Q: What does r²SCAN+rVV10 shifted to the HSE06 gap give for Ca3DyBi3 [Cc] (remark: 4f levels left out)?
A: The theoretical absorption onset relative to the band gap is 0.32 eV, the energy at which direct absorption first reaches 10 per micrometre is 1.50 eV, the α_direct at λ = 589 nm is 35 per μm and the ideal PCE at 0.5 μm absorber thickness (direct transitions only) is 20.6 %.